Nb diffusion along the (11-21)[1-100] symmetric tilt grain boundary in hcp Ru was studied in r²SCAN (remark: this method missed its lab check), where its diffusion barrier of the Nb_RuV_Ru pair along [1-100] equals 1.61 eV and its diffusion barrier of the Nb_RuV_Ru pair along [11-2-6] equals 1.61 eV.